{"compound": "two-Si-backed N dangling-bond trap near Si3N4 on polar-face Al0.25Ga0.75N", "system": "depth 3.4 Å in a-Si3N4 from interface 2 with the N face (000-1) of Al0.25Ga0.75N", "method": "HSE06", "remark": "one site in one model; this method missed its lab check", "vertical transition level relative to the valence band maximum of Al0.25Ga0.75N, q = 0 → -1 [eV]": 2.88, "ionic relaxation energy in charge state -1 after a vertical transition from charge state 0 [eV]": 0.92, "vertical transition level relative to the valence band maximum of Al0.25Ga0.75N, q = -1 → 0 [eV]": 1.16, "ionic relaxation energy in charge state 0 after a vertical transition from charge state -1 [eV]": 0.80, "mass-weighted distortion ΔQ (0/-1) [amu^½ Å]": 1.5}
{"compound": "oxygen vacancy near the Al2O3/Al0.25Ga0.75N(0001) interface", "system": "a-Al2O3 on Ga-face Al0.25Ga0.75N(0001), interface 1, 1.1 Å into the a-Al2O3, 2 Al + 1 Ga neighbours", "method": "HSE06", "remark": "one site in one model; a metastable level; a lower structure may be missing; this method missed its lab check", "vertical transition level relative to the valence band maximum of Al0.25Ga0.75N, q = +2 → +1 [eV]": 3.92, "ionic relaxation energy in charge state +1 after a vertical transition from charge state +2 [eV]": 1.30, "vertical transition level relative to the valence band maximum of Al0.25Ga0.75N, q = +1 → +2 [eV]": 1.22, "ionic relaxation energy in charge state +2 after a vertical transition from charge state +1 [eV]": 1.40, "mass-weighted distortion ΔQ (+2/+1) [amu^½ Å]": 4.7}